Calculated properties

| Compound | System | Method | Remark | Result |
|---|---|---|---|---|
| added nitrogen atom in amorphous W2C | in one cell, at the highest saddle of the easiest endless path, with nearby atoms W 1.88, W 1.96, W 2.15, W 2.16 Å away | DFT-r2SCAN | a learned potential made the glass; no mode is imaginary here, as the unstable one also moves the host | vibrational frequency ν_min of N (lowest of 3 modes, fixed host) 218 cm^-1; median of the three nitrogen vibration frequencies in the frozen-host approximation 382 cm^-1; vibrational frequency ν_max of N (highest of 3 modes, fixed host) 949 cm^-1 |
| the transition state for diffusion of N into the Al/Ir-terminated IrAl(110) surface | the most weakly bound atom of an adsorbed layer of 5.9 N atoms/nm² (3 per cell), with the others left on the surface, between its most stable site on the surface and that up to 2.15 Å deep | rev-vdW-DF2 | the layer reconstructs the surface, and other reconstructions may be lower; the saddle leads to a state with another adatom moved | N local-mode frequency, lower of two normal to the migration path, host frozen 410 cm^-1; larger of the two nitrogen normal-mode frequencies transverse to the reaction path with the host immobilized 761 cm^-1 |